Within r2SCAN, AlV4MgC2 [P-6m2] is found to have a mean Bader basin volume (Mg) of 7.0 Å³, a mean Bader basin volume (V) of 13.3 Å³, a mean Bader basin volume (Al) of 17.2 Å³ and a mean Bader basin volume (C) of 10.8 Å³.

Y4Ge2SeS [P2/m] was studied in r2SCAN, where its interband ε2 (0.5 eV) equals 14, its interband ε2 (0.75 eV) equals 12, its interband ε2 (1 eV) equals 13, its interband ε2 (1.25 eV) equals 13, its interband ε2 (1.5 eV) equals 12 and its interband ε2 (2 eV) equals 9.7.

Li3CmTe3 [R-3] was studied in r2SCAN+rVV10, where its nearest neighbours (Li–Te) equals 2.76 Å and its nearest neighbours (Cm–Te) equals 3.12 Å.

double perovskite UZnBa2O6 was studied in r2SCAN, where its shear modulus equals 50.5 GPa, its Young's modulus equals 133 GPa, its Poisson ratio equals 0.32, its density equals 7.56 g/cm³, its hydrostatic bulk modulus equals 122 GPa and its universal anisotropy index equals 0.33.

Within r2SCAN, IrCd2Li3O6 [C2/m] is found to have a mean Bader basin volume (Li) of 3.3 Å³, a mean Bader basin volume (Cd) of 14.4 Å³, a mean Bader basin volume (Ir) of 11.1 Å³ and a mean Bader basin volume (O) of 13.7 Å³.

Within r2SCAN, Ga3Zn2Ca [P6/mmm] is found to have a unscreened plasma energy of free electrons of 7.55 eV, a lowest plasmon of 12.94 eV, a plasmonic quality −ε1/ε2 at 633 nm of 0.28, a sunlight absorbed by an opaque piece of 26 %, a daylight through a 10 nm film of 17 % and a width of hyperbolic range of 0.00 eV.

HfRaAs2 [R-3m] was studied in r2SCAN+rVV10, where its unscreened plasma energy of free electrons equals 1.88 eV, its least unscreened plasma energy over polarisations equals 1.79 eV, its lowest plasmon equals 11.36 eV, its sunlight absorbed by an opaque piece equals 60 %, its daylight through a 10 nm film equals 39 % and its width of hyperbolic range equals 0.00 eV.

Within r2SCAN, In3Ag5Mg2 [C2/m] is found to have a states at the Fermi level of 0.28 per eV per atom.